DFT results

compound & space group & case & theory & remark & result \\
\hline
In4GaP3Sb2 & R3m & +1.6% biaxial strain in the (11-20) plane & GGA-PBEsol & without LO-TO splitting & highest Γ-point phonon frequency 303 cm-1 \\
CaAg & Cmcm & - & LDA & without LO-TO splitting & highest Γ-point phonon frequency 201 cm-1 \\
V6MoRh & Cmmm & - & r²SCAN-L & - & average volume per atom 14 Å^3/atom \\
magnesium boronitride & P6$_3$/mmc & under biaxial strain of -1.5% in the (0001) plane & HSE & - & out-of-plane strain ε$_⊥$ for the (0001) orientation 0.723 % \\